When an isolated Ta adatom on Rh(111) under 1.5% biaxial compressive strain is calculated with transition-state theory on PBEsol (remark: not checked against measurements), the rate per path of hopping in the easiest direction (25 °C) is 530000 s⁻¹, the rate per path of hopping in the easiest direction (100 °C) is 1.1e+07 s⁻¹, the rate per path of hopping in the easiest direction (250 °C) is 3.8e+08 s⁻¹ and the rate per path of hopping in the easiest direction (400 °C) is 2.6e+09 s⁻¹. When the reaction SiH3CH3(g) → SiH2CH3* + H* (dissociative adsorption; SiH2CH3 goes to the C atom and H to the Si atom) at two bonded surface atoms (bare Si and bare C) on otherwise hydrogen-covered (11-20) face of 4H-SiC (1.07 nm² cell) is calculated with r2SCAN+rVV10, the change in the cell's outward dipole (at the transition state, from the surface before the step) is 0.32 e Å and the change in the cell's outward dipole (with the products adsorbed, from the surface before the step) is 0.06 e Å. When a free-standing 0.84 nm thick (100) film of AlSc (space group Pm-3m) (5 atomic layers, both faces Al-terminated, 300 K, current along [011]) is calculated with PBEsol on rescaled r2SCAN geometries (remark: not checked against measurements), the ballistic conductance per width is 5.57 G₀/nm, the ballistic conductance per cross-sectional area is 0.516 ×10¹⁵ S/m², the ratio to the bulk's ballistic conductance per area is 1.35 and the ratio to the bulk's conductivity (at the same constant relaxation time) is 1.29. We ran HSE on an aluminum self-interstitial in aluminum nitride (net spin 1 μB at charge 0 and 0 μB at charge -1, in a metastable form at charge 0) (remark: such barriers missed their lab check, and real ones can be far lower) and found that its classical capture barrier from the configuration-coordinate curves (electron capture at charge 0) is 0.01 eV and its Marcus capture barrier (electron capture at charge 0) is 0.01 eV. We ran r2SCAN on r2SCAN+rVV10 geometries on a surface O atom (bonded to 3 Hf, and to Si of the adsorbate; 1.4 Å below the adsorbate-free surface's top heavy atom) beside intact adsorbed SiH3(NEt2) on HfO2(-111) (monoclinic, hydroxylated, 2.3 terminal OH nm⁻² + 2.3 bridging OH nm⁻²) (coverage 0.76 per nm²) and found that its Bader charge of O (ground state) is -1.46 e and its Bader charge of O (with the core hole, counting its charge) is -0.89 e. When vacancy-mediated niobium diffusion in tungsten disilicide (space group I4/mmm) (on W's site, paired with a vacancy of W) is calculated with optB86b-vdW on r2SCAN geometries (remark: the same calculation in r2SCAN missed its lab check; may not be converged with the cell's size; a structure wasn't relaxed in its final electronic state; an upper bound), the activation energy of diffusion at a fixed vacancy concentration is 6.56 eV. When a Ga atom (bonded to 4 N at 1.91 to 1.94 Å; 1.9 Å from the defect's centre; 1.5 Å into the Al0.25Ga0.75N from the interface at the N face (000-1) of Al0.25Ga0.75N) at an N dangling bond (backed by three Ga) (charge 0; spin moment 1 μB; 1.0 Å into the Al0.25Ga0.75N from the interface at the N face (000-1) of Al0.25Ga0.75N) in a stack of Si3N4/Al0.25Ga0.75N system (polar Al0.25Ga0.75N orientations) is calculated with HSE06 ΔSCF (remark: atoms' shifts narrowly missed their lab check; one small model of the interface; the mean of any spin-split line), the core-level Ga 2p binding-energy shift (relative to the same atom without the defect) is -0.11 eV. We ran binary-encounter-Bethe (BEB) theory on G0W0 levels//ωB97X-D3(BJ) on gaseous InHCl2 (name: dichlorohydridoindium) (remark: not checked against measurements) and found that its total electron-impact ionization cross section at 12 eV is 0.125 Å², its total electron-impact ionization cross section at 15 eV is 1.77 Å², its total electron-impact ionization cross section at 20 eV is 4.54 Å², its total electron-impact ionization cross section at 30 eV is 7.98 Å², its total electron-impact ionization cross section at 50 eV is 10.8 Å² and its total electron-impact ionization cross section at 70 eV is 11.3 Å². When an ordered alloy with Ga on 1 of 8 In sites in indium phosphide (space group F-43m) (neutral In7GaP8 cell of symmetry F-43m, in tension along [111], other stresses relaxed) is calculated with HSE06 on r2SCAN geometries (remark: on a coarse k-mesh that may miss the band edges), the band gap (from the highest filled to the lowest empty level, so zero if the guest adds carriers, at r2SCAN's highest stress) is 0.34 eV. We ran GGA-PBEsol on interstitial nitrogen in alpha-alumina (space group R-3c) (charge +3) and found that its distance from N to O (the 3 nearest O) is 1.44 Å, its stretching force constant between N and O (the 3 nearest O) is 9.3 eV/Å², its distance from N to Al (the nearest Al) is 2.12 Å, its stretching force constant between N and Al (the nearest Al) is 4.9 eV/Å², its distance from N to Al (the 2nd nearest Al) is 2.29 Å and its stretching force constant between N and Al (the 2nd nearest Al) is 6.3 eV/Å². When a Ga atom (bonded to 5 O; to 4 O without the defect; 2.79 Å from the defect) at an O vacancy (charge +2; the missing O was bonded to 3 Ga; nearest metals Ga at 1.5 Å, Ga at 2.0 Å, Ga at 2.8 Å, Ga at 3.0 Å and Ga at 3.4 Å) in amorphous Ga-Zn oxide (Ga:Zn = 5:1) is calculated with HSE06 on r2SCAN geometries (remark: such values missed their lab check; a learned potential made the glass), the quadrupole coupling C_Q of ⁷¹Ga is -14.6 MHz. When Al(C2H5)3 adsorbed on Al/Cu-terminated θ-CuAl2(101) is calculated with r2SCAN+rVV10//rev-vdW-DF2 (remark: the same calculation in rev-vdW-DF2 missed its lab check on binding energies; some starts fell apart, so it may be short-lived), the harmonic free energy of adsorption at 10 Pa (200 °C) is -0.01 eV, the harmonic free energy of adsorption at 10 Pa (300 °C) is 0.27 eV and the harmonic free energy of adsorption at 10 Pa (400 °C) is 0.54 eV.